Computed values

| Crystal | Space group | Method | Result |
|---|---|---|---|
| C14H9Cl2N | #2 | r²SCAN+rVV10 | hole mass (at 11° from a) 2.5 m_e; hole mass (at 21° from b) 3.5 m_e; hole mass (at 20° from the normal to the ab plane) 4.6 m_e |
| Zn2MnTa2O8 | #15 | r²SCAN+U | hole mass (along c) 6.7 m_e; hole mass (along b) 26 m_e |
| Fr2Na2IrO4 | #12 | DFT-r2SCAN | hole mass (normal to the bc plane) 14 m_e; hole mass (along c) 40 m_e |
| RbTaOI4 | C2 | r²SCAN+rVV10 | hole mass (along b) 0.36 m_e; hole mass (at 13° from [101]) 3.4 m_e; hole mass (at 18° from [10−1]) 13 m_e |
| Li2ReO3 | #167 | DFT-r2SCAN | hole mass (in the ab plane) 2.4 m_e; hole mass (along c) 0.97 m_e |
| Y(OH)2Br | #11 | r²SCAN+rVV10 | hole mass (at 3° from a) 0.66 m_e; hole mass (along b) 3.3 m_e; hole mass (at 3° from the normal to the ab plane) 8.7 m_e |
| SnMoF6 | #2 | r²SCAN+U | hole mass (at 24° from the normal to the bc plane) 2.1 m_e; hole mass (at 2° from [111]) 2.4 m_e; hole mass (at 12° from [01−1]) 9.0 m_e |
| Cs2NaMo3F12 | #166 | r²SCAN+U | hole mass (in the ab plane) 5.0 m_e; hole mass (along c) 36 m_e |
| gadolinium pyrogermanate | #1 | DFT-r2SCAN | hole mass (at 13° from c) 4.3 m_e; hole mass (at 9° from the normal to the ac plane) 8.3 m_e; hole mass (at 10° from a) 19 m_e |
| lithium hexafluoroantimonate(V) | #148 | DFT-r2SCAN | hole mass (in the ab plane) 18 m_e; hole mass (along c) 20 m_e |
| MnInCrO4 | Imma | r²SCAN+U | hole mass (along a) 5.9 m_e; hole mass (along c) 9.0 m_e; hole mass (along b) 11 m_e |
| Na2SrZrF8 | I-4 | DFT-r2SCAN | hole mass (in the ab plane) 25 m_e; hole mass (along c) 7.8 m_e |
| C10H14O4Pd | P21/c | r²SCAN+rVV10 | hole mass (along b) 0.93 m_e |
| NH4I3 | #62 | r²SCAN+rVV10 | hole mass (along a) 2.6 m_e; hole mass (along b) 4.0 m_e; hole mass (along c) 4.6 m_e |
| K3Ag2HP4O14 | P-1 | DFT-r2SCAN | hole mass (along a) 1.2 m_e |
| Na2PuBr2Cl4 | #12 | r²SCAN+rVV10 | hole mass (along b) 1.1 m_e; hole mass (at 3° from a) 1.9 m_e; hole mass (at 3° from the normal to the ab plane) 17 m_e |